Formula, System, Functional, Remark, Result
the reaction Hf(CH3)2Cp2* → Hf(CH3)Cp2* + CH3* on Hf/N-terminated HfN(100), -, r2SCAN+rVV10//rev-vdW-DF2, the same calculation in rev-vdW-DF2 missed its lab check, energy of the transition state relative to the gas-phase reactant -0.73 eV
aqueous [Ca(C2H4O7P2)(H2O)5]²⁻ ion, "pentagonal bipyramidal, singlet, ligand bound by 2 phosphoryl O, protonated at alcohol O; ligand, in any protonation state: 1-hydroxyethane-1,1-diphosphonate", ωB97M-V/SMD//B3LYP-D4 with no outer waters, -, "intrinsic atomic orbital charge on Ca 1.76 e; intrinsic atomic orbital charge on the 1-hydroxyethane-1,1-diphosphonate ligand -3.52 e; mean intrinsic atomic orbital charge per water ligand -0.05 e; intrinsic atomic orbital charge on the most positive H 0.427 e"